DFT results

unsupported (112) nanosheet comprising 7 cationic layers of t-HfO2 (P42/nmc), indices defined for lattice constants 3.6, 3.6, 5.2 Å, nothing adsorbed
functional: r2SCAN+rVV10
remark: not checked against measurements; the film left that phase as it relaxed, and what it became depends on the search
excess stress per face along the cell's 5.04 Å edge (positive if tensile): -3.58 N/m
excess stress per face perpendicular to the cell's 5.04 Å edge (positive if tensile): 2.91 N/m
magnitude of the shear excess stress per face along the cell's 5.04 Å edge: 0.04 N/m

one He atom on free-standing graphene with a Stone-Wales defect
functional: HSE06-D3(BJ) on r2SCAN+rVV10 geometries
remark: r2SCAN+rVV10 missed its lab check on the few such cases measured
adsorption energy (in its physisorption well, negative if bound): -0.021 eV

TiN(100) (clean surface), reaction [C2F3O2]* + MoO2Cl2 → Cl* + [C2F3O2]MoO2Cl* at a full inhibitor layer of CF3COOH (bound by CF3COOH → C2O2F3* + ½ H2; 5.6 per nm²), less one molecule per cell,, slab cell with a surface area of 1.78 nm²
functional: r2SCAN+rVV10
remark: not checked against measurements
reaction energy (from the separated reactants to the adsorbed products): 0.59 eV

reaction Cu(dmap)2* → Cu(dmap)* + dmap* on Al-terminated θ-CuAl2(001) precovered with 3.8 CH3 per nm², 1.83 nm² cell, dmap: 1-dimethylamino-2-propoxide
functional: RPBE//rev-vdW-DF2
remark: the surface itself rearranges; the layer rearranges into a higher form than its reference, and a lower one may exist; the saddle has no imaginary mode on a rigid slab; the search may have missed a lower arrangement of the layer
activation barrier from the adsorbed reactant: 0.03 eV